Calculated properties

With r²SCAN + T-matrix and Boltzmann transport, we obtain for nickel in an interstitial position in 3C-SiC (F-43m) (charge state 0, defect concentration 1×10²⁰ cm⁻³, T = 300 K, within the RTA) (remark: this method missed its lab check; may not be converged in the phonon mesh) a phonon frequency (below which 50% of the heat is carried) of 2.7 THz and a phonon mean free path (below which 50% of the heat is carried) of 930 nm.